DFT results

Ag₄P₂S₇ [C2/c] / r²SCAN / mean phonon frequency (Ag): 64 cm-1 / mean phonon frequency (P): 388 cm-1 / mean phonon frequency (S): 246 cm-1
Ru₄TiBa₁₀O₂₀ [Fmm2] / r²SCAN / mean phonon frequency (Ba): 109 cm-1 / mean phonon frequency (Ti): 290 cm-1 / mean phonon frequency (Ru): 236 cm-1 / mean phonon frequency (O): 341 cm-1
Co3S4 [Fd-3m] / r²SCAN / mean phonon frequency (Co): 235 cm-1 / mean phonon frequency (S): 304 cm-1
PBr5 [Pbcm] / r2SCAN+rVV10 / mean phonon frequency (P): 396 cm-1 / mean phonon frequency (Br): 103 cm-1
SrHf₄P₆O₂₄ [R3̄] / r²SCAN / mean phonon frequency (Sr): 100 cm-1 / mean phonon frequency (Hf): 164 cm-1 / mean phonon frequency (P): 662 cm-1 / mean phonon frequency (O): 509 cm-1
Ni₃Nb₃C [Fd3̄m] / r²SCAN / mean phonon frequency (Nb): 159 cm-1 / mean phonon frequency (Ni): 186 cm-1 / mean phonon frequency (C): 609 cm-1
TiSi2O6 [C2/c] / r²SCAN / mean phonon frequency (Ti): 338 cm-1 / mean phonon frequency (Si): 588 cm-1 / mean phonon frequency (O): 521 cm-1
Sn₃MgSe₄ [R3̄m] / r2SCAN+rVV10 / mean phonon frequency: 103 cm-1 / Debye temperature of the mean phonon frequency: 198 K / widest phonon gap: 0 cm-1 / zero point energy: 19.2 meV/atom / isochoric specific heat at 298 K: 0.280 J/(g K)
RuMg₂Er₂ [I4/mmm] / r²SCAN / mean phonon frequency (Er): 100 cm-1 / mean phonon frequency (Mg): 179 cm-1 / mean phonon frequency (Ru): 140 cm-1
α-lead dioxide [Pbcn] / r²SCAN / mean phonon frequency (Pb): 129 cm-1 / mean phonon frequency (O): 386 cm-1
lutetium hafnate [C2/m] / r²SCAN / mean phonon frequency (Lu): 137 cm-1 / mean phonon frequency (Hf): 177 cm-1 / mean phonon frequency (O): 426 cm-1
MoGd₃O₇ [P2₁2₁2₁] / r2SCAN+U / mean phonon frequency (Gd): 132 cm-1 / mean phonon frequency (Mo): 263 cm-1 / mean phonon frequency (O): 404 cm-1
ZrNi₂Sr₂S₅ [C2/m] / r²SCAN / mean phonon frequency (Sr): 108 cm-1 / mean phonon frequency (Ni): 155 cm-1 / mean phonon frequency (Zr): 128 cm-1 / mean phonon frequency (S): 239 cm-1
Sr₃BO₃As [P6₃/mmc] / r²SCAN / mean phonon frequency (Sr): 127 cm-1 / mean phonon frequency (B): 893 cm-1 / mean phonon frequency (As): 118 cm-1 / mean phonon frequency (O): 456 cm-1
InMoO4 [C2/c] / r2SCAN+U / mean phonon frequency (In): 152 cm-1 / mean phonon frequency (Mo): 257 cm-1 / mean phonon frequency (O): 443 cm-1
Li3(TeO3)(OH) [P21/m] / r2SCAN+rVV10 / mean phonon frequency (Li): 432 cm-1 / mean phonon frequency (H): 1595 cm-1 / mean phonon frequency (Te): 179 cm-1 / mean phonon frequency (O): 404 cm-1